DFT results

ScRh2CuB [P4/mmm]
functional: PET-OMat-S (machine-learned potential)
B$_{0}$: 169 GPa

trigonal Mo$_{2}$ZrS$_{3}$Te$_{3}$ [P3m1], constrained to the Hf$_{2}$ZrS$_{3}$Te$_{3}$ lattice
functional: rVV10
N(E) within ~0.2 eV of E$_{F}$: 0.472 states/eV per atom
spin polarization near E$_{F}$: 49.43 %
highest spin moment of any atom: 1.813 Bohr magnetons